* monoclinic Sb₂AsNF (C2/m): PBE mean N–neighbor distance (3 nearest neighbors) 2.152 angstrom
* GeSi5P7N (Pm): PBE mean N–neighbor distance (3 nearest neighbors) 1.771 angstrom, mean P–neighbor distance (3 nearest neighbors) 2.282 angstrom